DFT results

[MACE-MPA-0 (machine-learned potential)] tetragonal intermetallic Sc5Pt4Mg [P4/mmm]: shear modulus (Hill average) = 33.12 GPa, Young's modulus (Hill average) = 88.00 GPa, elastic constant C11 = 132.0 GPa, elastic constant C12 = 86.92 GPa, elastic constant C13 = 71.74 GPa, elastic constant C33 = 84.15 GPa
[MACE-MPA-0 (machine-learned potential)] monoclinic magnesium tantalum nitride Mg2TaN3 [C2/c]: shear modulus (Hill average) = 63.50 GPa, Young's modulus (Hill average) = 162.2 GPa, Poisson's ratio (Hill average) = 0.277, longitudinal speed of sound in a polycrystal = 5.838 km/s, transverse speed of sound in a polycrystal = 3.241 km/s, elastic Debye temperature = 463.9 K
[SOGGA] tetragonal Pb4SbAsBr2 [I-4m2]: shear modulus (Hill average) = 12.71 GPa, Young's modulus (Hill average) = 34.29 GPa, elastic constant C11 = 93.45 GPa, elastic constant C12 = 23.88 GPa, elastic constant C13 = 13.95 GPa, elastic constant C33 = 59.40 GPa
[PET-OMAD-S (machine-learned potential)] monoclinic magnesium indium germanide Mg4In4Ge [Cm]: shear modulus (Hill average) = 11.51 GPa, Young's modulus (Hill average) = 31.62 GPa, Poisson's ratio (Hill average) = 0.373, longitudinal speed of sound in a polycrystal = 3.319 km/s, transverse speed of sound in a polycrystal = 1.492 km/s, elastic Debye temperature = 177.6 K
[SevenNet-0 (machine-learned potential)] orthorhombic rubidium potassium iodide RbK3I4 [Cmmm]: shear modulus (Hill average) = 2.97 GPa, Young's modulus (Hill average) = 8.16 GPa, Poisson's ratio (Hill average) = 0.376, longitudinal speed of sound in a polycrystal = 2.203 km/s, transverse speed of sound in a polycrystal = 0.983 km/s, elastic Debye temperature = 90.84 K
[PET-OMAD-S (machine-learned potential)] Sn2Pb7Si [Cm]: shear modulus (Hill average) = 12.13 GPa, Young's modulus (Hill average) = 32.47 GPa, Poisson's ratio (Hill average) = 0.339, longitudinal speed of sound in a polycrystal = 2.555 km/s, transverse speed of sound in a polycrystal = 1.263 km/s, elastic Debye temperature = 126.1 K
[SevenNet-l3i5 (machine-learned potential)] trigonal intermetallic Ca2Ni3 [P-3m1]: shear modulus (Hill average) = 20.71 GPa, Young's modulus (Hill average) = 54.42 GPa, elastic constant C11 = 145.9 GPa, elastic constant C12 = 77.43 GPa, elastic constant C13 = 9.92 GPa, elastic constant C33 = 48.87 GPa
[PBEsol] orthorhombic Ga2BiSbO8 [Immm]: shear modulus (Hill average) = 82.21 GPa, Young's modulus (Hill average) = 214.3 GPa, Poisson's ratio (Hill average) = 0.303, longitudinal speed of sound in a polycrystal = 6.323 km/s, transverse speed of sound in a polycrystal = 3.360 km/s, elastic Debye temperature = 497.1 K
[PET-MAD-S 1.6 (machine-learned potential)] NaMg2Zn2Bi3 [R-3m]: shear modulus (Hill average) = 16.99 GPa, Young's modulus (Hill average) = 42.19 GPa, elastic constant C11 = 67.93 GPa, elastic constant C12 = 19.71 GPa, elastic constant C13 = 10.29 GPa, elastic constant C33 = 39.53 GPa
[PET-MAD-S 1.6 (machine-learned potential)] kesterite Cu2HgSnSe4: shear modulus (Hill average) = 19.40 GPa, Young's modulus (Hill average) = 52.29 GPa, elastic constant C11 = 71.10 GPa, elastic constant C12 = 49.63 GPa, elastic constant C13 = 50.17 GPa, elastic constant C33 = 72.16 GPa
[SevenNet-0+D3(BJ) (machine-learned potential)] InAl6Sb7 [R3]: shear modulus (Hill average) = 16.24 GPa, Young's modulus (Hill average) = 44.21 GPa, elastic constant C11 = 76.49 GPa, elastic constant C12 = 42.47 GPa, elastic constant C13 = 40.42 GPa, elastic constant C33 = 78.48 GPa
[PET-OMat-S (machine-learned potential)] trigonal intermetallic Ru6PtNi2 [P-3m1]: shear modulus (Hill average) = 129.9 GPa, Young's modulus (Hill average) = 332.5 GPa, elastic constant C11 = 472.6 GPa, elastic constant C12 = 178.7 GPa, elastic constant C13 = 126.7 GPa, elastic constant C33 = 463.2 GPa
[SevenNet-0 (machine-learned potential)] monoclinic cobalt platinum germanide Co3PtGe4 [C2/m]: shear modulus (Hill average) = 36.37 GPa, Young's modulus (Hill average) = 101.0 GPa, Poisson's ratio (Hill average) = 0.389, longitudinal speed of sound in a polycrystal = 4.519 km/s, transverse speed of sound in a polycrystal = 1.927 km/s, elastic Debye temperature = 268.8 K
[BLYP] Ca2MgO3 [Immm]: shear modulus (Hill average) = 74.57 GPa, Young's modulus (Hill average) = 182.7 GPa, Poisson's ratio (Hill average) = 0.225, longitudinal speed of sound in a polycrystal = 8.044 km/s, transverse speed of sound in a polycrystal = 4.792 km/s
[PBEsol] CsCuC2 [P4/mmm]: shear modulus (Hill average) = 13.15 GPa, Young's modulus (Hill average) = 34.39 GPa, elastic constant C11 = 24.96 GPa, elastic constant C12 = 14.81 GPa, elastic constant C13 = 0.20 GPa
[SevenNet-l3i5 (machine-learned potential)] orthorhombic NaLi2Ba3SbBi2 [Imm2]: shear modulus (Hill average) = 11.12 GPa, Young's modulus (Hill average) = 29.32 GPa, highest zone-centre vibration of the computed cell = 246.6 cm⁻¹, energy relative to the Amm2 order = -0.654 meV/atom, Poisson's ratio (Hill average) = 0.319, longitudinal speed of sound in a polycrystal = 2.829 km/s
[GFN1-xTB (tight binding)] rhombohedral B3N2As [R32] (remark: doubtful: it relaxed to a cell whose proportions differ from the given one's by over 8%): shear modulus (Hill average) = 40.49 GPa, Young's modulus (Hill average) = 102.9 GPa, elastic constant C11 = 349.6 GPa, elastic constant C12 = 70.41 GPa, elastic constant C13 = 16.88 GPa
[SevenNet-0 (machine-learned potential)] trigonal Cd7MgS6Se2 [P3m1]: shear modulus (Hill average) = 13.87 GPa, Young's modulus (Hill average) = 38.02 GPa, elastic constant C11 = 67.41 GPa, elastic constant C12 = 42.46 GPa, elastic constant C13 = 35.33 GPa, elastic constant C33 = 80.38 GPa
[HSE06] tetragonal intermetallic MoRh3Al2 [P4/mmm]: shear modulus (Hill average) = 146.1 GPa, Young's modulus (Hill average) = 366.3 GPa, elastic constant C11 = 465.6 GPa, elastic constant C12 = 118.1 GPa, elastic constant C13 = 166.8 GPa, elastic constant C33 = 399.6 GPa
[r²SCAN+D3(BJ)] trigonal Ga3Se2S [P3m1], under 3 GPa: shear modulus (Hill average) = 30.76 GPa, Young's modulus (Hill average) = 78.02 GPa, elastic constant C11 = 130.7 GPa, elastic constant C12 = 40.39 GPa, elastic constant C13 = 27.60 GPa
[PBEsol] trigonal Li2V2SeTe3 [P3m1], under 4 GPa: shear modulus (Hill average) = 46.47 GPa, Young's modulus (Hill average) = 115.8 GPa, elastic constant C11 = 145.3 GPa, elastic constant C12 = 44.43 GPa, elastic constant C13 = 48.70 GPa
[SevenNet-l3i5 (machine-learned potential)] orthorhombic titanium tungsten cobalt germanide Ti3WCo2Ge3 [Amm2]: shear modulus (Hill average) = 45.22 GPa, Young's modulus (Hill average) = 124.8 GPa, Poisson's ratio (Hill average) = 0.380, longitudinal speed of sound in a polycrystal = 5.267 km/s, transverse speed of sound in a polycrystal = 2.317 km/s, elastic Debye temperature = 319.2 K
[MACE-MPA-0 (machine-learned potential)] hexagonal silver indium aluminum oxide AgInAl2O4 [P-6m2]: shear modulus (Hill average) = 71.84 GPa, Young's modulus (Hill average) = 184.9 GPa, elastic constant C11 = 268.9 GPa, elastic constant C12 = 95.63 GPa, elastic constant C13 = 42.09 GPa, elastic constant C33 = 411.7 GPa
[PET-OMAD-S (machine-learned potential)] Sn6Ge3Si5 [R3m]: shear modulus (Hill average) = 26.89 GPa, Young's modulus (Hill average) = 69.53 GPa, elastic constant C11 = 92.75 GPa, elastic constant C12 = 36.81 GPa, elastic constant C13 = 33.96 GPa, elastic constant C33 = 109.1 GPa